{"compound": "monoclinic AlIn3P3Sb", "space_group": "Cm", "method": "HSE", "lowest optical phonon at the zone centre (negative if imaginary) [cm⁻¹]": 43.26}
{"compound": "KRbNa2Se2", "space_group": "P4mm", "method": "GGA-PBEsol", "theoretical smallest direct gap [eV]": 1.992}
{"compound": "tetragonal PbSr4S5", "space_group": "I4/m", "method": "GGA-PBEsol", "static dielectric constant": 24.1}
{"compound": "cubic SnNiGe", "space_group": "F-43m", "method": "LDA", "energy of mixing from NiSn2 and NiGe2 in the Fm-3m structure [meV/atom]": 40.27}